First-principles data

Calculations on Te (Pm3̄m) (-1% equibiaxial strain in (001)) with PET-MAD-S 1.6 (machine-learned potential) yield an energy relative to the unstrained cell of 2.113 meV/atom and a mean in-plane stress, positive in tension of -1.077 GPa.
With DFT (PBEsol), we obtain for Sn₃SSeTe (I4mm) ((100) biaxial strain, ε_∥ = +2%, ε_⊥ = 0) an energy relative to the unstrained cell of 5.741 meV/atom and a mean in-plane stress, positive in tension of 1.643 GPa.
Calculations on In₂GeSiO₇ (Cm) ([001]–[010] shear strain: +6.75%) with DFT (PBEsol) yield an energy relative to the unstrained cell of 12.62 meV/atom and a shear stress of 4.804 GPa.
Calculations on MgZnSe2 (P3m1) (+1.5% uniaxial strain along [0001]) with SevenNet-l3i5 (machine-learned potential) yield an energy relative to the unstrained cell of 1.250 meV/atom and a uniaxial stress, positive in tension of 1.063 GPa.
With PET-MAD-S 1.6 (machine-learned potential), we obtain for TaNbCN (P6̄m2) ((0001) biaxial strain, ε_∥ = +2%, ε_⊥ = 0) an energy relative to the unstrained cell of 16.21 meV/atom and a mean in-plane stress, positive in tension of 11.31 GPa.
Calculations on ordered InP₀.₅As₀.₅ (Pmm2) (+4.5% equibiaxial strain in (001)) with GFN1-xTB (tight binding) yield an energy relative to the unstrained cell of 19.30 meV/atom and a mean in-plane stress, positive in tension of 2.495 GPa.
Calculations on GaAlNP (P3m1) (-1% equibiaxial strain in (0001)) with DFT (PBEsol) yield an energy relative to the unstrained cell of 2.521 meV/atom and a mean in-plane stress, positive in tension of -2.662 GPa.
With PET-MAD-S 1.6 (machine-learned potential), we obtain for a nanosheet of ordered Ta₀.₇₅Nb₀.₂₅S₂ (+3% in-plane biaxial strain) an energy relative to the unstrained cell of 21.88 meV/atom and a mean in-plane stress, positive in tension of 3.506 N/m.
With DFT (r2SCAN), we obtain for LiAsF₆ (R3̄) (+0.8% equibiaxial strain in (0001)) (remark: doubtful: the pseudopotential, basis or grid may have caused an error) an energy relative to the unstrained cell of -0.246 meV/atom and a mean in-plane stress, positive in tension of 0.266 GPa.
With DFT-LDA, we obtain for Sn₂PtSe₆ (P3̄m1) (-1.2% [112̄0] uniaxial strain) an energy relative to the unstrained cell of 0.953 meV/atom and a uniaxial stress, positive in tension of -1.133 GPa.
With DFT (PBEsol), we obtain for ordered Hf₀.₅Zr₀.₅N (P4/nmm) ((110) biaxial strain, ε_∥ = -3.6%, ε_⊥ = 0) an energy relative to the unstrained cell of 76.66 meV/atom and a mean in-plane stress, positive in tension of -32.64 GPa.
With SevenNet-l3i5+D3(BJ) (machine-learned potential), we obtain for SnPt₂S₆ (P3̄1m) (-2% equibiaxial strain in (0001)) an energy relative to the unstrained cell of 7.469 meV/atom and a mean in-plane stress, positive in tension of -3.121 GPa.